DFT results

DFT (r2SCAN) gives SrCu₂Se₂ (#139) a hole mass (in the ab plane) of 2.7 m_e and a hole mass (along c) of 1.2 m_e. DFT (r2SCAN) gives NiTi₆N₄ (#63) a states at the Fermi level of 0.47 per eV per atom. DFT (r2SCAN) predicts that BaLaSi₂ (#63) has a volume of 29.6 Å³/atom. DFT (r2SCAN) gives Mg₂PtGe (#11) a states at the Fermi level of 0.38 per eV per atom.